Simulation summary

| Formula | Case | Method | Remark | Bader net atomic charge on the reacting O atom, transition state [e] | Bader net atomic charge on the reacting H atom, transition state [e] | Bader net atomic charge on the reacting Ta atom, transition state [e] | Bader net atomic charge on the reacting Cl atom, transition state [e] |
|---|---|---|---|---|---|---|---|
| amorphous Ta2O5 with 4.7 OH/nm² | reaction O-H* + O-TaCl4* → (O)2TaCl3* + HCl (later ligand exchange; following O-H* + TaCl5 → O-TaCl4* + HCl; the grafted Ta is bonded to one O of the surface; one surface proton has also moved), 1.27 nm² supercell | r2SCAN+rVV10 | one patch of a glass that a learned potential made | -1.22 | 0.50 | 2.78 | -0.54 |